alpha-cristobalite GeO2 (P41212); DFT (PBEsol); formation energy per atom: -1.7 eV atom⁻¹ [experimental value: GeO2 (phase not stated): formation enthalpy = -538 kJ/mol (298 K)]
GeSb$_{2}$S$_{2}$Te$_{2}$ (R3m), ultrathin sheet, number of layers: 1; DFT (LDA) (remark: doubtful: it includes the strain energy of another functional's geometry); formation energy per atom: -0.2 eV atom⁻¹
Zn$_{4}$Te$_{3}$S (P$\bar{4}$3m); DFT (PBE); formation energy per atom: -0.5 eV atom⁻¹
Ni$_{2}$LaGe$_{2}$ (I4/mmm); DFT (PBEsol); formation energy per atom: -0.7 eV atom⁻¹
Al$_{3}$P$_{2}$As (Imm2); revPBE+D3(BJ) (remark: doubtful: it includes the strain energy of another functional's geometry); formation energy per atom: -0.5 eV atom⁻¹
Ta6B4AlSi (C2/m); PET-MAD-S 1.6 (machine-learned potential); formation energy per atom: -0.6 eV atom⁻¹
Zr$_{4}$PbCaBa$_{2}$O$_{12}$ (I4/mmm); WC (remark: doubtful: it includes the strain energy of another functional's geometry); formation energy per atom: -3.2 eV atom⁻¹
CsK (P4/mmm); PBEsol+D3(BJ); formation energy per atom: 0.0 eV atom⁻¹
BaMn2P2 (I4/mmm); vdW-DF-C09 (remark: doubtful: it includes the strain energy of another functional's geometry); formation energy per atom: -0.8 eV atom⁻¹
ZrTiC2 (P4/mmm); DFT (r2SCAN) (remark: doubtful: it includes the strain energy of another functional's geometry); formation energy per atom: -1.0 eV atom⁻¹
NiMo$_{3}$B$_{3}$ (Cmcm); AM05 (remark: doubtful: it includes the strain energy of another functional's geometry); formation energy per atom: -0.6 eV atom⁻¹
Al$_{4}$P$_{3}$As (Cm); DFT (r2SCAN); formation energy per atom: -0.7 eV atom⁻¹